First-principles data

With ωB97M-V//ωB97X-D3(BJ), we obtain for the oxidative addition PtCl2(CO)2(g) + SiH4(g) → PtH(SiH3)Cl2(CO)2(g) (remark: this method missed its lab check on transition metals' reaction enthalpies) a molar reaction enthalpy ΔrH at T = 298 K of 19.1 kJ/mol, a free enthalpy of reaction ΔrG at 100 °C and 1 bar of 66.2 kJ/mol, a free enthalpy of reaction ΔrG at 200 °C and 1 bar of 79.3 kJ/mol, a free enthalpy of reaction ΔrG at 300 °C and 1 bar of 92.3 kJ/mol and a free enthalpy of reaction ΔrG at 400 °C and 1 bar of 105.2 kJ/mol.
With ωB97M-V//PBE0-D3(BJ), we obtain for the gas-phase reaction TeH(OtBu) → Te + tBuOH (remark: not checked against measurements; spin-orbit coupling is treated only roughly) a ΔH(298 K) of reaction of 36.3 kJ/mol, a Gibbs energy change on reaction at 298 K and 1 bar of 0.0 kJ/mol, a Gibbs energy change on reaction at 500 K and 1 bar of -25 kJ/mol and a Gibbs energy change on reaction at 700 K and 1 bar of -49 kJ/mol.